Calculated properties

r2SCAN run on Sr2Ti3O8 (space group C2/m) finished: electronic contribution to the dielectric constant = 4.35, ionic permittivity = 79.6, refractive index (RI) = 2.09, birefringence = 0.299, reflectance in the transparent region below the gap = 0.124, electronic contribution to the polarizability = 21.8 Å³ per formula unit
HSE06 run on Na2BaPbO4 (space group I-42m) finished: electronic contribution to the dielectric constant = 3.49, refractive index (RI) = 1.87, birefringence = 0.008, reflectance in the transparent region below the gap = 0.091, electronic contribution to the polarizability = 14.3 Å³ per formula unit
r2SCAN run on Sc4Zr3O12 (space group P1) finished: electronic contribution to the dielectric constant = 4.61, ionic permittivity = 20.3, refractive index (RI) = 2.15, birefringence = 0.037, reflectance in the transparent region below the gap = 0.133, electronic contribution to the polarizability = 29.1 Å³ per formula unit
r2SCAN+U and HSE06 run on CaLa2MoO6 (space group P21/c) finished: electronic contribution to the dielectric constant = 4.48, ionic permittivity = 19.9, refractive index (RI) = 2.12, birefringence = 0.040, reflectance in the transparent region below the gap = 0.128, electronic contribution to the polarizability = 18.0 Å³ per formula unit
HSE06 run on LaMnGaO5 (space group Pbam) finished: electronic contribution to the dielectric constant = 4.79, refractive index (RI) = 2.19, birefringence = 0.213, reflectance in the transparent region below the gap = 0.139, electronic contribution to the polarizability = 12.7 Å³ per formula unit
r2SCAN run on BaInAlF6 (space group P3m1) finished: electronic contribution to the dielectric constant = 2.83, ionic permittivity = 18.9, refractive index (RI) = 1.68, birefringence = 0.046, reflectance in the transparent region below the gap = 0.065, electronic contribution to the polarizability = 11.8 Å³ per formula unit
r2SCAN and r2SCAN+rVV10 run on Ba3Al2P4 (space group Pnma) finished: electronic contribution to the dielectric constant = 7.83, ionic permittivity = 9.80, refractive index (RI) = 2.80, birefringence = 0.086, reflectance in the transparent region below the gap = 0.224, electronic contribution to the polarizability = 40.3 Å³ per formula unit
r2SCAN and r2SCAN+rVV10 run on Ba2SrCaS4 (space group P2/m) finished: electronic contribution to the dielectric constant = 4.49, ionic permittivity = 7.56, refractive index (RI) = 2.12, birefringence = 0.010, reflectance in the transparent region below the gap = 0.129, electronic contribution to the polarizability = 29.5 Å³ per formula unit
r2SCAN and r2SCAN+rVV10 run on C2H6KN4O4P (space group Fdd2) finished: electronic contribution to the dielectric constant = 2.55, ionic permittivity = 2.68, refractive index (RI) = 1.60, birefringence = 0.129, reflectance in the transparent region below the gap = 0.053, electronic contribution to the polarizability = 14.3 Å³ per formula unit
r2SCAN run on Ag3Sn2Si3P6 (space group I-43m) finished: electronic contribution to the dielectric constant = 20.5, ionic permittivity = 3.27, refractive index (RI) = 4.53, birefringence = 0.000, reflectance in the transparent region below the gap = 0.408, electronic contribution to the polarizability = 58.3 Å³ per formula unit
HSE06 run on BaGa2O4 (space group Ama2) finished: electronic contribution to the dielectric constant = 3.08, refractive index (RI) = 1.75, birefringence = 0.023, reflectance in the transparent region below the gap = 0.075, electronic contribution to the polarizability = 10.8 Å³ per formula unit
r2SCAN and r2SCAN+rVV10 run on BaSr3Sb2O (space group I4mm) finished: electronic contribution to the dielectric constant = 7.38, ionic permittivity = 9.81, refractive index (RI) = 2.72, birefringence = 0.113, reflectance in the transparent region below the gap = 0.213, electronic contribution to the polarizability = 35.9 Å³ per formula unit
r2SCAN run on Na2SO4-III finished: electronic contribution to the dielectric constant = 2.22, refractive index (RI) = 1.49, birefringence = 0.002, reflectance in the transparent region below the gap = 0.039, electronic contribution to the polarizability = 5.95 Å³ per formula unit, largest ω_LO among the polar modes = 1224 cm⁻¹; vs experiment: Na2SO4 (Fddd): refractive index 1.464 (298 K); Na2SO4 (thenardite, Fddd): size of the birefringence 0.015 (single crystal, at 589 nm)
HSE06 run on BaTi4(PO4)6 (space group R-3) finished: electronic contribution to the dielectric constant = 3.29, refractive index (RI) = 1.81, birefringence = 0.031, reflectance in the transparent region below the gap = 0.084, electronic contribution to the polarizability = 47.8 Å³ per formula unit
HSE06 run on BaV2O6 (space group C2/m) finished: electronic contribution to the dielectric constant = 3.34, refractive index (RI) = 1.83, birefringence = 0.124, reflectance in the transparent region below the gap = 0.086, electronic contribution to the polarizability = 15.8 Å³ per formula unit
r2SCAN run on hexagonal elpasolite Cs2NaAlF6 (space group R-3m) finished: electronic contribution to the dielectric constant = 2.17, ionic permittivity = 3.93, refractive index (RI) = 1.47, birefringence = 0.008, reflectance in the transparent region below the gap = 0.036, electronic contribution to the polarizability = 10.9 Å³ per formula unit
HSE06 run on SrAsF5 (space group Pbcm) finished: electronic contribution to the dielectric constant = 2.35, refractive index (RI) = 1.53, birefringence = 0.065, reflectance in the transparent region below the gap = 0.044, electronic contribution to the polarizability = 7.69 Å³ per formula unit
r2SCAN and r2SCAN+rVV10 run on LaAgSe2 (space group P21/c) finished: electronic contribution to the dielectric constant = 8.61, ionic permittivity = 10.1, refractive index (RI) = 2.93, birefringence = 0.142, reflectance in the transparent region below the gap = 0.242, electronic contribution to the polarizability = 17.1 Å³ per formula unit
r2SCAN+U and HSE06 run on NaNi(SO4)F (space group C2/c) finished: electronic contribution to the dielectric constant = 2.55, refractive index (RI) = 1.60, birefringence = 0.040, reflectance in the transparent region below the gap = 0.053, electronic contribution to the polarizability = 7.36 Å³ per formula unit, largest ω_LO among the polar modes = 1198 cm⁻¹
HSE06 run on Li2VO(SO4)2 (space group I4cm) finished: electronic contribution to the dielectric constant = 2.53, refractive index (RI) = 1.59, birefringence = 0.038, reflectance in the transparent region below the gap = 0.052, electronic contribution to the polarizability = 13.7 Å³ per formula unit
r2SCAN and r2SCAN+rVV10 run on Te2SO7 (space group Pmn21) finished: electronic contribution to the dielectric constant = 4.10, ionic permittivity = 14.1, refractive index (RI) = 2.03, birefringence = 0.074, reflectance in the transparent region below the gap = 0.115, electronic contribution to the polarizability = 16.6 Å³ per formula unit
HSE06 run on SrLaAgSe2S (space group Cmcm) finished: electronic contribution to the dielectric constant = 6.13, refractive index (RI) = 2.48, birefringence = 0.097, reflectance in the transparent region below the gap = 0.180, electronic contribution to the polarizability = 23.5 Å³ per formula unit
HSE06 run on CuVO3F (space group P-1) finished: electronic contribution to the dielectric constant = 4.92, refractive index (RI) = 2.22, birefringence = 0.315, reflectance in the transparent region below the gap = 0.143, electronic contribution to the polarizability = 8.84 Å³ per formula unit
HSE06 run on Sr2TaN3 (space group Cmc21) finished: electronic contribution to the dielectric constant = 4.63, refractive index (RI) = 2.15, birefringence = 0.027, reflectance in the transparent region below the gap = 0.134, electronic contribution to the polarizability = 14.8 Å³ per formula unit